crystal, symmetry, system, method, result
CaFeSi2, Cmcm, at 2.5 GPa, DFT-PBEsol, longest Fe–X distance (X = first-shell neighbor) 2.329 angstrom; relative volume change -2.477 %
ferrocene (C10H10Fe), P21/c, external pressure of 3 GPa, HSE06+D3, longest Fe–X distance (X = first-shell neighbor) 2.039 angstrom; relative volume change -15.60 %
Ti5MoFe6, Immm, +1.2% uniaxial strain along [100], DFT-PBEsol, longest Fe–X distance (X = first-shell neighbor) 2.550 angstrom; average Poisson strain -0.394 %
Ni3Pd3Fe2, Pm, -1.5% equibiaxial strain in (001), DFT-PBEsol, longest Fe–X distance (X = first-shell neighbor) 2.626 angstrom; out-of-plane strain normal to (001) 1.149 %